formula	system	theory	remark	¹¹⁵In nuclear quadrupole coupling constant (C_Q) [MHz]
amorphous InGaZnO4 of low density (5.24 g/cm³)	In atom (bonded to 5 O at 2.08 to 2.16 Å), defect-free, quenched sample 4	r2SCAN with semicore states	such values missed their lab check, which had only other elements; a learned potential made the glass	142